First-principles data

Ga vacancy near the Al2O3/As-terminated In0.5Ga0.5As(001) interface, depth 8.4 Å in In0.5Ga0.5As from interface 2, the lower (001) In0.5Ga0.5As face, As-terminated, in contact with Al2O3, bonded to 4 As by TASK (remark: one site in one model; shallow levels aren't counted; the defect moves or rebonds away from this site) → most stable defect charge state with the Fermi energy at the valence-band maximum of In0.5Ga0.5As 1 e, most stable defect charge when the Fermi energy is at the bottom of the In0.5Ga0.5As conduction band -3 e